Calculated properties

According to r²SCAN, HfZrGe2As2 in P4mm has a nearest-neighbour Ge–Ge distance of 2.60 Å, a closest Hf–As contact distance of 2.75 Å and a closest Zr–As contact distance of 2.77 Å. At the r²SCAN level, monoclinic LiCd2(SeO3)2(OH) in P21/c, monoclinic shows a closest H–O contact distance of 0.97 Å, a closest Se–O contact distance of 1.70 Å, a closest Li–O contact distance of 1.92 Å and a closest Cd–O contact distance of 2.25 Å. According to r²SCAN, rhombohedral Tl2SrSnO6 in R3, rhombohedral has a closest Sn–O contact distance of 2.08 Å, a closest Tl–O contact distance of 2.18 Å and a closest Sr–O contact distance of 2.41 Å. At the r²SCAN+rVV10 level, monoclinic C5H3CuN5O2 in C2/c, monoclinic shows a closest C–H contact distance of 1.08 Å, a nearest-neighbour N–N distance of 1.15 Å, a closest C–O contact distance of 1.24 Å, a closest C–N contact distance of 1.33 Å and a closest Cu–N contact distance of 1.96 Å. At the r²SCAN+rVV10 level, monoclinic HTeSe2 in C2/m, monoclinic shows a closest H–Se contact distance of 1.48 Å and a closest Te–Se contact distance of 2.58 Å. According to r²SCAN, tetragonal NbMnGe in P4/nmm, tetragonal has a closest Mn–Ge contact distance of 2.48 Å and a closest Nb–Ge contact distance of 2.67 Å. According to r²SCAN, rhombohedral BaSr4 in R-3m, rhombohedral has a nearest-neighbour Sr–Sr distance of 4.31 Å and a nearest-neighbour Ba–Ba distance of 4.38 Å. At the r²SCAN level, Mn5Ir in Cmmm shows a nearest-neighbour Mn–Mn distance of 2.66 Å and a closest Mn–Ir contact distance of 2.67 Å.